DFT results

Q: What does MACE-MPA-0+D3(BJ) (machine-learned potential) give for trigonal Mg2AsCl (P3m1)?
A: The isotropic shear modulus μ (Hill approximation) is 14.11 GPa, the Young's modulus E in the Hill approximation is 38.75 GPa, the elastic stiffness coefficient c11 is 77.87 GPa, the elastic stiffness coefficient c12 is 44.67 GPa, the elastic stiffness coefficient c13 is 28.97 GPa and the elastic stiffness coefficient c33 is 98.90 GPa.

Task: estimate the DFT-LDA result for trigonal MgCdPI (P3m1) (-1% biaxial strain in the (0001) plane) (remark: without LO-TO splitting).
Answer: top zone-centre optical mode 401 cm⁻¹

Q: What does DFT-LDA give for W4SeS7 (R3m) (+1% biaxial strain in the (0001) plane, other dimensions held)?
A: The ΔE vs. the undeformed cell is 3.202 meV/atom and the average of the two in-plane principal stresses (tension taken as positive) is 2.995 GPa.

Task: estimate the DFT (PBE) result for ScH2Cl (P6/mmm).
Answer: E_form -0.96 eV per atom